Simulation summary

Within DFT (r2SCAN), Sm₄TaN₅ in C2/m is found to have a density of 9.70 g cm⁻³, an energy above the lowest-energy combination of other phases of 49 meV atom⁻¹ and a D(EF) of 0.20 per eV per atom.